First-principles data

B3LYP-D4/C-PCM with no outer waters run on Hf(C2H2O3)(OH)4²⁻ ion in water solution, distorted octahedral, singlet, ligand bound by 1 alcohol O and 1 carboxyl O; ligand, in any protonation state: glycolate finished: highest harmonic vibrational frequency = 3845 cm⁻¹
B3LYP-D4/C-PCM with no outer waters run on Au(C2H3O2)2(H2O)2⁺ (aq), square planar, singlet, ligand bound by 2 carboxyl O; ligand, in any protonation state: acetate finished: highest harmonic vibrational frequency = 3695 cm⁻¹